Calculated properties

1. Mo self-diffusion along the Σ3 (112)[1-10] symmetric tilt grain boundary in bcc Mo: r2SCAN (remark: this method missed its lab check) VFE of Mo 2.70 eV, formation energy of the Mo self-interstitial atom (SIA) 5.24 eV